Calculated properties

PBEsol ΔSCF on HSE06 geometries gives an In atom (bonded to 4 O at 2.06 to 2.12 Å; 2.5 Å from the defect's centre; 0.4 Å into the amorphous Al2O3 from the interface) at an O vacancy (charge +2; 2.0 Å into the amorphous Al2O3 from the interface) in a stack of amorphous Al2O3 on an amorphous InGaZnO4 substrate (remark: atoms' shifts narrowly missed their lab check; one small model of the interface; includes a wider rearrangement of the stack; the band offset between the layers probably has the wrong sign) an In 3d binding energy shift arising from final-state effects, relative to the average line inside the amorphous InGaZnO4 in the absence of the defect of 0.16 eV.